Calculated properties

Formula; Symmetry; Method; Remark; Result
TlCu2NbS4; Ama2; SevenNet-0 (machine-learned potential); -; highest Γ-point phonon frequency of the simulation cell 413.8 1/cm
Sn6SiGe3; R3m; PET-OMAD-S (machine-learned potential); -; "C44 18.43 GPa; highest Γ-point phonon frequency of the simulation cell 348.7 1/cm; ΔE_mix vs. R3m Sn3Ge2 and R3m Sn3Si2 -0.374 meV per atom; ν (Hill average) 0.301; Vickers hardness H_V from an empirical formula 3.284 GPa; longitudinal sound speed in the polycrystalline material 3.759 km s⁻¹"
KTlPb2Br6; R3; r²SCAN; without LO-TO splitting; highest phonon wavenumber at q = 0 (without LO–TO splitting) 148 1/cm
intermetallic MgPd3Ni2; P-3m1; PET-OMat-S (machine-learned potential); -; volume 13.9 Å^3/atom